First-principles data

HSE06 predicts that interstitial C near the interface of amorphous HfO2 on amorphous InGaZn4O7 (1.1 Å into the amorphous InGaZn4O7 from interface 2, bonded to 3 O at charge +4, bonded to 1 In + 2 O at charge 0) (remark: one site in one model; a metastable level; the glass itself may hold the carrier; includes a wider rearrangement of the stack; the defect moves or rebonds away from this site; not converged with the cell's size; this method missed its lab check; includes rebonding) has a Franck–Condon (vertical) transition level from charge 0 to +1, above Ev of a-InGaZn₄O₇ of 0.58 eV, a Franck-Condon relaxation energy in charge state +1 after the vertical transition from 0 of 1.44 eV and a mass-weighted distortion ΔQ (+1/0) of 24.6 amu^½ Å.